DFT results

Si occupying Ti sites at the (011) twin plane in C54 TiSi2, areal solute density 0.88 atoms/nm², lattice parameters ordered a < b < c by RPBE (remark: not checked against measurements) → segregation energy from the same sort of site in bulk TiSi2 (negative if bound) (most stable site) -0.79 eV